Within DFT (r2SCAN), the point defect B_Ga (site 1 of 2) in Ga1 In2 Sb3 (space group P3m1) (1 of 8 replaced) is found to have a calculated E_LUMO − E_HOMO of 0.000 eV.
The neutral point defect V_C in C1 N1 Ta1 Ti1 (space group R3m) (28-atom simulation cell) was studied in rSCAN, where its DOS within ~0.4 eV of EF equals 0.373 states/eV per atom.
Within DD-RSH-CAM, the point defect Te_Se in Cu1 Ga2 Li1 Se4 (space group I-42m) (5% Te doping) is found to have a calculated width of the largest electronic gap close to EF of 2.015 eV and a calculated E_LUMO − E_HOMO of 2.015 eV.
Within PET-MAD-S 1.6 (machine-learned potential), Ca2LaZn3 (space group P4/mmm) is found to have a heat of formation of -0.27 eV/atom.
Within r2SCAN-L, the (100) Ba1 Cu1 Ga3 surface (space group I4mm) (8.8 Å thick layer) is found to have a calculated energy gap of 0.00 eV.
the (110) Al1 Cr4 surface (space group I4/m) (13.6 Å thick layer) was studied in PET-OMat-S (machine-learned potential), where its surface energy σ equals 3.28 J/m².
A neutral Sb interstitial in Ra2MgSb2 (space group Ibam) (30-atom cell) was studied in DFT (LDA) (remark: doubtful: the moment doesn't fit the electron count, so bands are partly filled on this k-mesh), where its calculated E_LUMO − E_HOMO equals 0.000 eV.
Within DFT-PBEsol, Au1 Cu1 Ru4 Sc6 (space group I4/mmm) is found to have a calculated energy gap of 0.00 eV.
Within DFT (r2SCAN), the (10-10) Fe5 Sn1 surface (space group P-3m1) (7.1 Å thick layer) is found to have an average nearest-neighbor distance of 2.412 Å, a distance between the top and bottom atomic planes of the slab of 5.765 Å and a closest atom–atom distance of 2.306 Å.
The neutral point defect v_Nb in Nb2 Si2 V1 (space group P4/mbm) (relative to the pure elements, supercell of 30 atoms) was studied in r2SCAN+SOC, where its defect formation enthalpy ΔHf equals 2.92 eV.
The point defect Sb_As in As1 Ru1 Te1 (space group P-1) (1 of 12 replaced) was studied in sX-LDA, where its calculated width of the largest electronic gap close to EF equals 1.443 eV and its calculated E_LUMO − E_HOMO equals 1.443 eV.
Within AM05, B2 Co5 Si1 (space group Fmmm) is found to have a DOS within ~0.4 eV of EF of 1.055 states/eV per atom, a spin polarization near EF of -23.13 % and a maximum local spin moment of 0.510 μ_B.
Within PET-OMat-S (machine-learned potential), MgHfAs (space group Fmmm) is found to have a G_VRH of 32.80 GPa, a VRH Young's modulus of 85.15 GPa, a VRH Poisson's ratio of 0.298, an aggregate compressional wave velocity VP of 3.881 km/s, a S-wave velocity of the polycrystalline material of 2.082 km/s and a Debye temperature from elastic constants of 253.7 K.
Zn substituting for Ga in Ba3Ga3Si2TaO14 (space group P321) (1 in 6) was studied in hybrid DFT (HSE06), where its lattice parameter a equals 8.576 Å, its unit-cell parameter c equals 5.208 Å, its mean dopant-site bond length (CN = 4) equals 1.939 Å and its change in cell volume per atom equals 0.911 %.
Within DFT (LDA), Ag3 Cu2 Pt1 (space group Cm) is found to have a DOS within ~0.4 eV of EF of 0.332 states/eV per atom.
The point defect In_Ta in S2 Ta1 (space group R-3m) (1 of 8 replaced) was studied in optB88-vdW (remark: doubtful: it includes the strain energy of another functional's geometry), where its energy of substitution equals 2.76 eV.
The point defect Ag_Au in Au2 Cr1 Pd9 (space group P4/mmm) (1 of 4 replaced) was studied in DFT (r2SCAN) (remark: not the ground state), where its DOS within ~0.4 eV of EF equals 1.107 states/eV per atom, its spin polarization near EF equals 19.56 %, its net spin magnetic moment per cell equals 7.053 μ_B and its maximum local spin moment equals 3.309 μ_B.
Sc4Ru2ZnGa (space group R-3m) was studied in DFT (r2SCAN), where its heat of formation equals -0.60 eV/atom.
The (001) surface of RbTiSe2 (space group C2/c) (5.5 Å film) was studied in HSE03, where its net magnetization equals 0.25 μ_B/atom.
Within PET-OMat-S (machine-learned potential), a neutral Ge vacancy (site 2 of 4) in Y3Mn2Ge7 (space group P2/m) (24-atom cell, from the pure elements) is found to have a defect formation enthalpy ΔHf of 2.05 eV.
The neutral point defect Ge_Cu in Cu1 Ge2 Ta1 (space group P4/nmm) (relative to the pure elements, supercell of 32 atoms) was studied in SG4 (remark: doubtful: it includes the strain energy of another functional's geometry), where its defect formation enthalpy ΔHf equals 2.01 eV.
Within hybrid DFT (HSE06), Hf1 In2 O7 Si1 (space group Cm) is found to have a calculated energy gap of 4.46 eV.
Within DFT (r2SCAN), Ir substituting for Ru in FeSi-type RuSi (space group P213) (25% Ir) (remark: doubtful) is found to have a net spin magnetic moment per cell of 0.999 μ_B and a maximum local spin moment of 0.285 μ_B.
Within DFT (r2SCAN), TaW2 (space group P63/mmc) is found to have a stiffness matrix element C33 of 391.1 GPa, a stiffness matrix element C44 of 71.60 GPa, a VRH Poisson's ratio of 0.347, an aggregate compressional wave velocity VP of 4.707 km/s, a S-wave velocity of the polycrystalline material of 2.278 km/s and a Debye temperature from elastic constants of 294.6 K.